Cu2BeSiTe4 [I-4] / r²SCAN / volume 25.0 Å³/atom
cubic double perovskite Ba2CaOsO6 / r²SCAN / formation energy -2.53 eV/atom